Formula & Symmetry & System & Functional & Remark & Result \\
\hline
InGa3S4 & R3m & Ga-site Sn (SnGa) (site 1 of 3), 1/12 substitution & r2SCAN+D3(BJ) & - & lattice constant a 3.689 Å; c-axis length 47.22 Å; average distance from the dopant site to its 4 nearest neighbors 2.581 Å; lattice volume change on a per-atom basis 2.007 % \\
Ba2ZnNAs & P21/m & - & r2SCAN & - & lattice constant a 7.155 Å; b-axis length 4.189 Å; c-axis length 9.206 Å \\
HgZnS2 & Pmc21 & - & HSE06 & - & lattice constant a 3.981 Å; b-axis length 6.961 Å; c-axis length 6.571 Å \\
MoCuAl4 & I4/mmm & - & r2SCAN & - & lattice constant a 6.173 Å; c-axis length 5.512 Å \\
La2Rh3ZnSi4 & P-4m2 & - & r2SCAN & - & lattice constant a 4.232 Å; c-axis length 9.963 Å \\
LiMnSb & P4/nmm & Sn substituting for Sb, 1 in 8 & r2SCAN & - & lattice constant a 4.492 Å; c-axis length 6.683 Å; average distance from the dopant site to its 8 nearest neighbors 2.788 Å; lattice volume change on a per-atom basis -0.294 % \\
TaW4Mo & P21/m & Ta-site Sc (ScTa), 1/4 substitution & r2SCAN & - & lattice constant a 5.511 Å; b-axis length 4.504 Å; c-axis length 7.825 Å; average distance from the dopant site to its 8 nearest neighbors 2.802 Å; lattice volume change on a per-atom basis 0.237 % \\
Pb2RuBiO6 & - & thin (001)-oriented layer, ~8 Å thick, indexed on the ordered crystal's axes & PBEsol & not the ground state & lattice constant a 5.659 Å; b-axis length 6.066 Å; average distance from each atom to its closest neighbor 2.041 Å; distance between the outermost atomic planes 7.509 Å \\